Calculated properties

tetragonal ordered Sc₀.₅Al₀.₅N in P4/mmm by LDA (remark: doubtful: it includes the strain energy of another functional's geometry) => mixing enthalpy with respect to Fm3̄m ScN and Fm3̄m AlN 192.6 meV per atom